monoclinic Hf₂TiS₆ (space group C2/m), two-dimensional crystal, 2-layer slab; r2SCAN+D3(BJ); electron affinity 5.62 eV
(101̄0) hexagonal ordered Ge₀.₇₅Si₀.₂₅ surface (space group P6₃mc), H-terminated 3.4 Å slab; WC; electron affinity 2.94 eV
PbBr2, sheet; DFT-PBEsol; electron affinity 4.43 eV
wurtzite CdSe (space group P63mc), (11-20) surface, 6.4 Å film; DFT-PBEsol; electron affinity 4.07 eV [expt.: CdSe (wurtzite, P63mc): electron affinity = 4.95 eV (300 K)]
Ba2ZnMoO6 (space group Fm-3m), (110) surface, 8.7 Å film; DFT-PBEsol; electron affinity 3.61 eV
AlTaO4 (space group C2/m), (100) surface, 11.6 Å film; DFT (LDA); electron affinity 4.04 eV
ordered BiSbSe₀.₅Te₂.₅, two-dimensional crystal; revPBE+D3(BJ) (remark: doubtful); electron affinity 4.40 eV
(100) tetragonal Si₃GeSn₂ surface (space group I4̄m2), H-terminated 8.3 Å slab; PW91; electron affinity 3.54 eV
(112̄0) trigonal ordered AlP₀.₅As₀.₅ surface (space group P3m1), film 5.9 angstroms in thickness; DFT-PBEsol; electron affinity 4.53 eV
(010) orthorhombic Al₃As₂Sb surface (space group Imm2), film 18.6 angstroms in thickness; HSEsol; electron affinity 4.24 eV
orthorhombic HfGeO₄ (hafnium germanate) (space group Cmmm), (100) face, film 13.2 angstroms in thickness; DFT-r2SCAN; electron affinity 6.43 eV
(112̄0) rhombohedral MgPbCSe surface (space group R3m), film 5.9 angstroms in thickness; DFT-PBE (remark: doubtful: the cells may differ in a second way, such as a distortion that only some of them made, so their differences needn't come from the stated change); electron affinity 3.85 eV
(010) monoclinic ordered Sc₀.₅Al₀.₅N surface (space group Cm), film 15.2 angstroms in thickness; DFT-PBE; electron affinity 1.94 eV
4H-tin(IV) sulfide (space group P6₃mc), two-dimensional crystal, 4-layer slab; DFT (LDA) (remark: doubtful); electron affinity 5.66 eV [expt.: SnS2 (P-3m1): electron affinity = 4.2 eV]
3R-molybdenum diselenide (space group R3m), two-dimensional crystal, layer count 1; DFT (LDA); electron affinity 4.00 eV
ordered Sn₀.₅Si₀.₅S₀.₅Se₁.₅, two-dimensional crystal; DFT-r2SCAN (remark: doubtful); electron affinity 5.61 eV